| crystal | case | method | remark | intrinsic coercive field from the path's steepest slope (forward) [MV/cm] | intrinsic coercive field from the path's steepest slope (backward) [MV/cm] |
|---|---|---|---|---|---|
| polar o-HfO2 with 3.12% of the cations replaced by Be and 1.56% of the O sites left vacant as compensation | (111)-oriented film at -2% epitaxial strain, biaxial, one Hf31BeO63 special quasirandom structure, uniform switching through the t-phase | r²SCAN+rVV10 | this method missed its lab check; the tetragonal structure is distorted; real films switch at far lower fields | 15.1 | 14.3 |
| Ce-doped polar orthorhombic Hf0.5Zr0.5O2 (Pca2₁) with Ce on 12.5% of cation sites | (001)-oriented film at 0% epitaxial strain, biaxial, one Hf14Zr14Ce4O64 special quasirandom structure, uniform switching through the t-phase | DFT (r2SCAN) | the same calculation in r2SCAN+rVV10 missed its lab check; real films switch at far lower fields | 10.0 | 9.7 |